hybrid DFT (HSE06) predicts that RbBiMgPdO6 (space group P312) has a calculated minimum direct band gap of 3.83 eV.
HSEsol predicts that Sr2BaTeO6 (space group #146) has a calculated minimum direct band gap of 5.70 eV, a density ρ of 5.94 g/cm3 and a decomposition energy (negative if stable) of 17 meV/atom.
HSEsol predicts that ZrIBr (space group #11) (spin-paired calculation) has a calculated minimum direct band gap of 0.75 eV and a density ρ of 5.60 g/cm3.
DFT (r2SCAN) gives Re2LaKO6 (space group #51) a calculated minimum direct band gap of 1.45 eV.
HSEsol gives AlMgKSb2 (space group #119) a calculated minimum direct band gap of 1.15 eV, a density ρ of 3.73 g/cm3 and a decomposition energy (negative if stable) of 38 meV/atom.
hybrid DFT (HSE06) predicts that KAs4O6Cl (space group #191) has a calculated minimum direct band gap of 4.84 eV.
r2SCANh gives PbSb2O6 (space group #162) a calculated minimum direct band gap of 3.78 eV, a density ρ of 6.91 g/cm3 and a decomposition energy (negative if stable) of -82 meV/atom.
hybrid DFT (HSE06) predicts that CuCsI2 (space group #122) has a calculated minimum direct band gap of 2.82 eV.